Simulation summary

With DFT (r2SCAN), we obtain for SrSeO4 (space group P21/c) a shear modulus of 31 GPa and an elastic modulus of 79 GPa.
With PBE0, we obtain for TlAlF₄ (thallium tetrafluoroaluminate) (space group C2/c, no. 15) an ε_inf of 2.62, a lowest zone-center optical phonon frequency of 16 1/cm and a maximum zone-center phonon frequency with LO-TO splitting of 763 1/cm.
With DFT (r2SCAN), we obtain for a (210)-oriented Nb₃Sb surface (space group Pm3̄n, no. 223) an E_vac − EF of 4.11 eV.
Calculations on BiO₂ (bismuth dioxide) (space group C2/c, no. 15) with DFT (r2SCAN) yield a magnetic moment of 0.00 μB per atom.
Calculations on AlTa₃N₄ (space group Pm3̄m, no. 221) with DFT (r2SCAN) yield a cell volume per atom of 10.3 A^3/atom.
With DFT (r2SCAN), we obtain for the (010) surface of HfTi5N5 (space group C2/m) an E_vac − EF of 2.69 eV.
Calculations on RuVO₄ (space group Cmmm, no. 65) with DFT (r2SCAN) yield a magnetic moment of 0.15 μB per atom.
With DFT (r2SCAN), we obtain for La2Bi2O7 (space group Fd-3m) a lowest plasma energy ħω_p over all polarisations of 1.65 eV, a second-largest principal plasma energy ħω_p as a fraction of the largest of 1, a fraction of incident solar radiation absorbed by a flat surface of 80 %, a visible light transmittance of a film 10 nm thick of 83 %, a negative of the ratio of the real to the imaginary part of the permittivity at 633 nm of 0.00 and a reflectance at 633 nm of 16 %.
Calculations on ordered GaSb₀.₇₅As₀.₂₅ (space group P4̄3m, no. 215) with strained cells' stresses (r2SCAN+rVV10) yield a longitudinal modulus used as AMSET input of 109 GPa.
Calculations on Zr₄RhGa (space group I422, no. 97) with DFT (r2SCAN) yield a cell volume per atom of 19.9 A^3/atom.
With DFT (r2SCAN), we obtain for TlIBr₂ (space group R3̄m, no. 166) a high-frequency dielectric constant ε∞ (r2SCAN) of 4.23.
Calculations on Cs2Te (space group Pnma) with HSEsol yield a magnetic moment of 0.00 μB per atom.